Computed values

With HSE06 on r²SCAN geometries, we obtain for a Ga atom (bonded to 4 O; 2.93 Å from the defect) at an O vacancy holding two H (charge 0; as two H on metals; the missing O was bonded to 3 Ga; nearest metals Ga at 1.6 Å, Ga at 2.1 Å, Ga at 2.8 Å, Ga at 2.9 Å and Zn at 3.3 Å) in non-crystalline InGaZnO4 formed by cooling at 3 kelvin per picosecond (remark: such values missed their lab check; a learned potential made the glass; includes a lasting rearrangement of the glass) a NQCC C_Q for Ga-71 of 19.0 MHz.